DFT-r2SCAN run on copper(I) chloride (CuCl) (Fm-3m, cubic) (remark: doubtful: it includes the strain energy of another functional's geometry) finished: energy relative to the wurtzite structure = 111.9 meV/atom
WC run on B3 beryllium telluride (remark: doubtful: it includes the strain energy of another functional's geometry) finished: energy relative to the wurtzite structure = -4.42 meV/atom
RPBE run on AlN (Fm-3m) finished: energy relative to the wurtzite structure = 156.1 meV/atom
DFT-r2SCAN run on beryllium oxide (BeO) (P42/mnm, tetragonal) (remark: doubtful: it includes the strain energy of another functional's geometry) finished: energy relative to the wurtzite structure = 15.93 meV/atom
PET-OMAD-S (machine-learned potential) run on niobium nitride (NbN) (Fm-3m, cubic) finished: energy relative to the wurtzite structure = -303.7 meV/atom
DFT-r2SCAN run on NaCl-type cadmium sulfide (remark: doubtful: it includes the strain energy of another functional's geometry) finished: energy relative to the wurtzite structure = 86.91 meV/atom
GFN1-xTB (tight binding) run on InN (P-6m2) finished: energy relative to the wurtzite structure = 391.1 meV/atom
WC run on rock-salt AlP (Fm-3m) (remark: doubtful: it includes the strain energy of another functional's geometry) finished: energy relative to the wurtzite structure = 225.7 meV/atom
SevenNet-0 (machine-learned potential) run on manganese mononitride (MnN) (Fm-3m, cubic) (remark: not the ground state) finished: energy relative to the wurtzite structure = 2.67 meV/atom
WC run on zinc-blende GaN (F-43m) (remark: doubtful: it includes the strain energy of another functional's geometry) finished: energy relative to the wurtzite structure = 5.62 meV/atom
DFT (LDA) run on zincblende boron phosphide (remark: doubtful: it includes the strain energy of another functional's geometry) finished: energy relative to the wurtzite structure = -11.75 meV/atom
rSCAN run on aluminum antimonide (AlSb) (P63/mmc, hexagonal) (remark: doubtful: it includes the strain energy of another functional's geometry) finished: energy relative to the wurtzite structure = 277.0 meV/atom